Simulation summary

trigonal CoOsBaO<sub>6</sub> (space group P312, No. 149), (11-20) facet, thickness t = 5.1 Å by hybrid DFT (HSE06) => theoretical band gap 2.13 eV